Computed values

Ce2GdPt3Pb3 (Amm2), Mössbauer hyperfine parameters of 155Gd / r²SCAN / isomer shift against a source in SmPd3 (Gd): 0.42 mm/s / quadrupole coupling (Gd): 1.96 mm/s / field gradient Vzz (Gd): 4.45 ×10²¹ V/m² / field gradient's asymmetry (Gd): 0.51